Simulation summary

Crystal; Space group; Case; Theory; Result
RhCo2Ni intermetallic; I4/mmm, tetragonal; (100) face, t_film = 3.6 Å; r²SCAN; magnetic moment 1.5 μB per atom
HfZrSbAs; P-6m2; (11-20) surface, 5.8 Å film; PET-OMat-S (machine-learned potential); surface energy 1.3 J/m²